PBE0-D3(BJ)//ωB97X-D3(BJ) gives the homogeneous gas-phase silylation step MoO2Cl2 + Si2Cl6 → MoO2(SiCl3)Cl + SiCl4 (remark: not checked against measurements; a species has a lower, rearranged form) a ΔHr(T = 298 K) of 30.2 kJ/mol.